Sn<sub>4</sub>GaMg<sub>3</sub> (space group #47), -1% biaxial strain in the (001) plane; DFT-r2SCAN; volume 23.0 Å³ per atom
Ru<sub>5</sub>AgCo<sub>4</sub> (space group #123); DFT-r2SCAN (remark: doubtful; without LO-TO splitting); highest zone-center phonon frequency 252 cm⁻¹
WOCl3 (space group C2/m); r2SCAN+rVV10; density 4.707 g/cm³; mean distance to the nearest neighbour 2.156 Å; lattice constant a 12.17 Å; lattice constant b 3.768 Å; lattice constant c 10.61 Å; β of the conventional cell 117.3 °
PdNb (space group #123); DFT-HSE06; volume 15.9 Å³ per atom
AuSbS<sub>2</sub> (space group #62); HSE06+D3; density 6.913 g/cm³; mean distance to the nearest neighbour 2.421 Å; lattice constant a 6.319 Å; lattice constant b 3.815 Å; lattice constant c 15.26 Å; mean distance from the Au site to its 4 nearest neighbours 2.517 Å
Pd<sub>2</sub>Sc (space group #227); DFT-PBEsol (remark: without LO-TO splitting); highest zone-center phonon frequency 315 cm⁻¹
Ti<sub>3</sub>Nb<sub>2</sub>S<sub>2</sub>Se<sub>8</sub> (space group #156); r2SCAN+rVV10; density 5.280 g/cm³; mean distance to the nearest neighbour 2.536 Å; lattice constant a 3.497 Å; lattice constant c 30.45 Å; mean distance from the Ti site to its 6 nearest neighbours 2.525 Å
NaBaP (space group F-43m); PET-OMAD-S (machine-learned potential) (remark: without LO-TO splitting); highest zone-center phonon frequency 184 cm⁻¹